First-principles data

Compound, Symmetry, Method, Net moment [μB per atom]
BeMnSi, "P4/nmm, tetragonal", r2SCAN+rVV10, 0.0
Ir₃Mo, "Pm3̄m, cubic", DFT (PBE), 0.0
LiOH·H₂O, "Ama2, orthorhombic", r2SCAN+rVV10, 0.0
IrLiF₄, "P2₁/c, monoclinic", r2SCAN+rVV10, 0.0